| Crystal | Space group | Theory | Remark | Result |
|---|---|---|---|---|
| SiSbTe3 | P1 | vdW-DF-cx | doubtful: it includes the strain energy of another functional's geometry | energy of formation 0.0 eV per atom |
| RhCuAl2 | P4/mmm | GGA-PBEsol | - | density 7.012 g/cm³; mean distance to the nearest neighbour 2.568 Å; lattice constant a 2.961 Å; lattice constant c 5.955 Å; mean distance from the Rh site to its 14 nearest neighbours 2.740 Å |
| Fe2Se3O12 | P21/c | HISS | not the ground state | calculated band gap 4.9 eV |
| Mo4W5 | C2/m | r²SCAN | - | volume 16 Å³ per atom |